Simulation summary

[HSE06 hybrid DFT] bixbyite In₂O₃, N incorporated on the O sublattice neighboring N incorporated on the O sublattice, charge +1, spin 1/2, about C2 symmetry, nucleus: In with 4 O at 2.12 to 2.16 Å and 2 N at 2.22 Å, 2.22 Å from the atom with the most spin (remark: the isotropic part lacks core polarization): principal ¹¹⁵In hyperfine value (smallest in size) = -397 MHz, principal ¹¹⁵In hyperfine value (middle in size) = -467 MHz, principal ¹¹⁵In hyperfine value (largest in size) = -475 MHz
[rev-vdW-DF2] HCOO(ads) on Mo(111), periodic surface cell of 1.2 square nanometres (remark: the surface itself rearranges): work function (11.6 per nm²) = 6.07 eV, mean Bader charge per adsorbate (11.6 per nm²) = -0.79 e
[GGA-PBEsol] Pt5Bi8I3 [C2/m], r2SCAN structure, axes b < c < a (remark: without dispersion, so weakly bound layers or chains may lie too far apart): mean Fermi velocity = 4.73 ×10⁵ m/s
[r2SCAN meta-GGA] NiSi₂ [Fm3̄m], off-center F_Ni (remark: not checked against measurements; the real crystal may never be dilute in its defects): formation energy relative to that of F's most stable site (extreme Ni-rich limit, where a native defect costs no energy) = 1.60 eV, formation energy relative to that of F's most stable site (extreme Si-rich limit, where a native defect costs no energy) = 0.00 eV, formation energy relative to that of F's most stable site (chemical potentials midway between their two extremes) = 0.48 eV
[r2SCAN meta-GGA] HfO₂ (Pbcn, SG 60) with barium at 3.12% of cation sites, charge neutrality being kept by oxygen vacancies at 1.56% of oxygen sites, on a (001) polar-phase template at -2% epitaxial strain, in its own energetically favored orientation, one Hf₃₁BaO₆₃ quasirandom configuration (remark: not checked against measurements): shortest edge of the pseudocubic cell = 4.932 Å, middle edge of the pseudocubic cell = 5.164 Å, longest edge of the pseudocubic cell = 5.757 Å
[transition-state theory on ωB97M-V//r2SCAN+rVV10] amorphous InGaZnO4 with 6.9 OH per nm², tricarbonyl(trimethylenemethane)ruthenium adsorbed, 1.16 nm² cell (remark: not checked against measurements; one patch of a glass that a learned potential made; the slab has a lower form): Arrhenius activation energy of molecular desorption (250 °C) = 0.69 eV, log10 of the rate constant of molecular desorption in s⁻¹ (150 °C) = 8.9, log10 of the rate constant of molecular desorption in s⁻¹ (250 °C) = 10.5, log10 of the rate constant of molecular desorption in s⁻¹ (350 °C) = 11.5, log10 of the rate constant of molecular desorption in s⁻¹ (450 °C) = 12.3
[RPBE//rev-vdW-DF2] SiBr₂N(CH₃)₂* decomposition to N(CH₃)₂* and SiBr₂* over the Si-terminated (210) facet of TiSi (lattice parameters ordered b < c < a): activation barrier from the adsorbed reactant = 0.78 eV
[DFT-LDA] Ce-doped t-HfO₂ (P42/nmc, 6.25% Ce on cation sites), fully relaxed Hf₃₀Ce₂O₆₄ supercell, one special quasi-random structure (remark: not checked against measurements): mean optical permittivity = 5.41